Calculated properties

beryllium mercury telluride (Be3HgTe4) in P-43m; PBE; energy of mixing from HgTe and BeTe in the F-43m structure: 69.68 meV/atom
beryllium mercury telluride (BeHg3Te4) in P-43m; WC (remark: doubtful: it includes the strain energy of another functional's geometry); energy of mixing from HgTe and BeTe in the F-43m structure: 31.63 meV/atom